Simulation summary

According to r²SCAN+rVV10, Cs₂SnI₂Cl₂ [#42] has a ΔE_f of -1.60 eV atom⁻¹. At the r²SCAN+U level, MnWCl₇ [#131] shows a ΔE_f of -1.15 eV atom⁻¹. According to r²SCAN+D4, CH₄O₂Se [#4] has a ΔE_f of -0.46 eV atom⁻¹. At the r2SCAN meta-GGA level, Hf₂Ag₇ [#139] shows a ΔE_f of -0.02 eV atom⁻¹. According to r²SCAN+U, Mn₂FeO₆ [#3] has a ΔE_f of -1.60 eV atom⁻¹. At the GGA-PBE level, orthorhombic molybdenum nickel boride shows a ΔE_f of -0.49 eV atom⁻¹. At the r²SCAN+rVV10 level, ordered Sr₀.₅Ca₀.₅ [#164] shows a ΔE_f of 0.01 eV atom⁻¹. According to HSE06 hybrid DFT, Lu₃Zn₃Ge₂SbO₁₄ [#150] has a ΔE_f of -2.25 eV atom⁻¹. According to GGA-PBE, MgNb2Co3Sb3 [P3m1] has a ΔE_f of -0.35 eV atom⁻¹. According to r2SCAN meta-GGA, K₂SnTe₅ [#140] has a ΔE_f of -0.55 eV atom⁻¹. According to r²SCAN+D4, PBr₄Cl₅ [#1] has a ΔE_f of -0.46 eV atom⁻¹. According to GGA-PBE, Cs₃Mo₂Cl₉ [#160] has a ΔE_f of -1.49 eV atom⁻¹. At the r2SCAN meta-GGA level, ThSn₂O₄ [#139] shows a ΔE_f of -2.53 eV atom⁻¹. According to HSE06 hybrid DFT, ThTiGeO6 [P312] has a ΔE_f of -2.95 eV atom⁻¹. At the r2SCAN meta-GGA level, Li₃IrO₄ [#65] shows a ΔE_f of -1.65 eV atom⁻¹. According to r2SCAN meta-GGA, CaBeSiO₄ [#82] has a ΔE_f of -3.09 eV atom⁻¹. At the r2SCAN meta-GGA level, Eu₃Pd₂ [#148] shows a ΔE_f of -0.63 eV atom⁻¹. At the r²SCAN+U level, FeNF₃ [#123] shows a ΔE_f of -1.97 eV atom⁻¹. According to r2SCAN meta-GGA, NaSiBO₄ [#82] (spin polarization neglected) has a ΔE_f of -2.72 eV atom⁻¹. According to r²SCAN+rVV10, rubidium auride [#225] has a ΔE_f of -0.15 eV atom⁻¹. According to r2SCAN meta-GGA, YPtZn₂ [#62] has a ΔE_f of -0.76 eV atom⁻¹. According to r²SCAN+rVV10, Rb3BAs2 [C2/c] has a ΔE_f of -0.50 eV atom⁻¹. At the r2SCAN meta-GGA level, Li₃ScBr₄Cl₂ [#5] shows a ΔE_f of -1.96 eV atom⁻¹. According to r²SCAN+rVV10, LiFeScS3 [C2/m] has a ΔE_f of -1.48 eV atom⁻¹. At the r2SCAN meta-GGA level, Mg₂ScRuO₆ [#1] shows a ΔE_f of -2.52 eV atom⁻¹. At the r²SCAN+U level, CoMn₂HF₅ [#10] shows a ΔE_f of -2.18 eV atom⁻¹. At the r2SCAN meta-GGA level, CaNi₃P₆ [#51] shows a ΔE_f of -0.50 eV atom⁻¹. At the GGA-PBE level, LaTaO3(TeO3) [Cmc21] (no spin) shows a ΔE_f of -2.47 eV atom⁻¹. According to GGA-PBE, zinc hexafluorozirconate [#148] has a ΔE_f of -3.21 eV atom⁻¹. At the r2SCAN meta-GGA level, Pr₃Mg₅Te₈ [#156] shows a ΔE_f of -1.25 eV atom⁻¹. At the r2SCAN meta-GGA level, MnRhBe₂ [#225] shows a ΔE_f of -0.49 eV atom⁻¹. According to HSEsol, potassium diselenide [#189] has a ΔE_f of -1.05 eV atom⁻¹.